Calculated properties

r2SCAN+rVV10 gives CaLaN (P4/nmm) a zz component of the Ca electric-field-gradient tensor in its principal axis system of -3.95 ×10²¹ V/m², an EFG asymmetry (Ca) of 0.00, an absolute value of eQV_zz/h at the calcium nucleus of 3.90 MHz, a maximum calcium nuclear quadrupole resonance (NQR) frequency of 0.835 MHz, a zz component of the La electric-field-gradient tensor in its principal axis system of 14.3 ×10²¹ V/m² and an EFG asymmetry (La) of 0.00.

r2SCAN+rVV10 gives BaAg2C2O6 (P-3) a zz component of the C electric-field-gradient tensor in its principal axis system of 2.93 ×10²¹ V/m², an EFG asymmetry (C) of 0.00, a zz component of the O electric-field-gradient tensor in its principal axis system of 12.2 ×10²¹ V/m², an EFG asymmetry (O) of 0.71, an absolute value of eQV_zz/h at the oxygen nucleus of 7.57 MHz and a maximum oxygen nuclear quadrupole resonance (NQR) frequency of 2.10 MHz.

r²SCAN predicts that copper palladium selenide (CuPd2Se2) (Ibam) has a zz component of the Cu electric-field-gradient tensor in its principal axis system of 1.83 ×10²¹ V/m², an EFG asymmetry (Cu) of 0.32, an absolute value of eQV_zz/h at the copper nucleus of 9.72 MHz, a maximum copper nuclear quadrupole resonance (NQR) frequency of 4.94 MHz, a zz component of the Se electric-field-gradient tensor in its principal axis system of -2.00 ×10²¹ V/m² and an EFG asymmetry (Se) of 0.40.

r2SCAN+rVV10 predicts that silver indium zirconium telluride (Ag3InZrTe4) (P-43m) has a zz component of the Ag electric-field-gradient tensor in its principal axis system of -2.73 ×10²¹ V/m², an EFG asymmetry (Ag) of 0.00, a zz component of the In electric-field-gradient tensor in its principal axis system of 0.00 ×10²¹ V/m², a zz component of the Zr electric-field-gradient tensor in its principal axis system of 0.00 ×10²¹ V/m², a zz component of the Te electric-field-gradient tensor in its principal axis system of -7.67 ×10²¹ V/m² and an EFG asymmetry (Te) of 0.00.

r²SCAN gives intermetallic Sc5Rh6Al (Immm) a zz component of the Al electric-field-gradient tensor in its principal axis system of 0.19 ×10²¹ V/m², an EFG asymmetry (Al) of 0.56, an absolute value of eQV_zz/h at the aluminum nucleus of 0.673 MHz and a maximum aluminum nuclear quadrupole resonance (NQR) frequency of 0.192 MHz.

r2SCAN+rVV10 gives C8H15AlN4O8P2 (P-1) a zz component of the Al electric-field-gradient tensor in its principal axis system of 0.56 ×10²¹ V/m², an EFG asymmetry (Al) of 0.78, an absolute value of eQV_zz/h at the aluminum nucleus of 1.98 MHz and a maximum aluminum nuclear quadrupole resonance (NQR) frequency of 0.543 MHz.

r2SCAN+U predicts that FeBaSi4O10 (P4/nmm) has a zz component of the Ba electric-field-gradient tensor in its principal axis system of 1.51 ×10²¹ V/m², an EFG asymmetry (Ba) of 0.00, an absolute value of eQV_zz/h at the barium nucleus of 8.64 MHz, a maximum barium nuclear quadrupole resonance (NQR) frequency of 4.32 MHz, a zz component of the Fe electric-field-gradient tensor in its principal axis system of 1.58 ×10²¹ V/m² and an EFG asymmetry (Fe) of 0.00.

r2SCAN+rVV10 gives Y6Si2TeSe3 (C2/m) a zz component of the Si electric-field-gradient tensor in its principal axis system of 0.26 ×10²¹ V/m², an EFG asymmetry (Si) of 0.08, a zz component of the Te electric-field-gradient tensor in its principal axis system of 2.75 ×10²¹ V/m² and an EFG asymmetry (Te) of 0.69.